B3LYP-D3(BJ) run on HF with O=C(O)CCl, 170 °C, 20000 Pa (remark: the pressure is the additive's, beside 1,000 Pa of HF) finished: transition state energy on oxide with the additive = 0.21 eV